Simulation summary

ordered In0.5Ga0.5Se, atomically thin sheet, at the lattice parameters of InGaS2 by WC (remark: doubtful) → ionization energy 5.66 eV
GeSe (germanium selenide), atomically thin sheet, both in-plane lattice constants changed by +3% by DFT-PBE → ionization energy 4.92 eV
PtPdSe2S2, sheet, +0.5% uniaxial strain along a shortest lattice vector by DFT-PBE (remark: doubtful) → ionization energy 5.70 eV
AgBiCl4, atomically thin sheet, at the lattice parameters of NaBiCl4 by DFT-PBEsol → ionization energy 6.24 eV